GGA-PBEsol gives the (110) surface of rock-salt GaTe (space group Fm-3m) (8.2 Å film) a surface energy per unit area of 0.4 J m-2.
MACE-MPA-0+D3(BJ) (machine-learned potential) gives the (010) face of monoclinic Ca<sub>2</sub>AlBiO<sub>6</sub> (space group P2<sub>1</sub>/c, no. 14) (11.1 Å thick film) a surface energy per unit area of 1.2 J m-2.
r²SCAN gives the (010) surface of Sc5ZrN6 (space group C2/m) (4.8 Å film) a surface energy per unit area of 3.2 J m-2.
HSE gives the (10-10) face of hexagonal WRu<sub>5</sub> (space group P-62m, no. 189) (8.2 Å thick film) (remark: doubtful: it includes the strain energy of another functional's geometry) a surface energy per unit area of 3.6 J m-2.
r²SCAN predicts that the (11-20) surface of Mg2SeTe (space group R3m) (15.3 Å film) has a surface energy per unit area of 0.4 J m-2.
SevenNet-0 (machine-learned potential) predicts that the (11-20) face of rhombohedral Pb<sub>4</sub>SnS<sub>2</sub>Se<sub>3</sub> (space group R-3m, no. 166) (4.2 Å thick film) has a surface energy per unit area of 0.1 J m-2.
HSE predicts that the (10-10) surface of Cu2Si (space group P-62m) (9.9 Å film) (remark: doubtful: it includes the strain energy of another functional's geometry) has a surface energy per unit area of 1.1 J m-2.
HSE gives the (100) face of tetragonal Sc<sub>2</sub>ZrIn (space group I4/mmm, no. 139) (8.8 Å thick film) (remark: doubtful: it includes the strain energy of another functional's geometry) a surface energy per unit area of 1.4 J m-2.
GGA-PBEsol gives the (311) face of L12 Fe<sub>3</sub>Ga (4.3 Å thick film) a surface energy per unit area of 2.4 J m-2.
r²SCAN predicts that the (110) face of tetragonal Ti<sub>3</sub>VCo<sub>4</sub> (space group P4/mmm, no. 123) (10.4 Å thick film) (remark: doubtful) has a surface energy per unit area of 2.4 J m-2.
r2SCAN+SOC gives the (100) face of tetragonal SrAg<sub>4</sub> (space group I4/mmm, no. 139) (4.3 Å thick film) a surface energy per unit area of 0.7 J m-2.
r²SCAN predicts that the (010) face of orthorhombic Sc<sub>3</sub>RhCo<sub>2</sub>Ge<sub>3</sub> (space group Amm2, no. 38) (5.5 Å thick film) (remark: doubtful: the cells may be in different spin or electronic states, so their differences needn't come from the stated change) has a surface energy per unit area of 2.0 J m-2.
r²SCAN gives the (100) face of tetragonal Sc<sub>2</sub>AgGa<sub>2</sub> (space group P4/mbm, no. 127) (6.7 Å thick film) a surface energy per unit area of 1.6 J m-2.
r2SCAN+SOC gives the (10-10) face of hexagonal Y<sub>3</sub>IrPd<sub>2</sub>Al<sub>3</sub> (space group P-62m, no. 189) (6.0 Å thick film) (remark: doubtful: it includes the strain energy of another functional's geometry) a surface energy per unit area of 1.3 J m-2.
GGA-PBEsol predicts that the (001) face of orthorhombic La<sub>2</sub>NiS (space group Cmcm, no. 63) (4.1 Å thick film) has a surface energy per unit area of 1.1 J m-2.
r2SCAN+SOC predicts that the (100) surface of Cu3Ge (space group I4/mmm) (11.0 Å film) (remark: doubtful: it includes the strain energy of another functional's geometry) has a surface energy per unit area of 1.3 J m-2.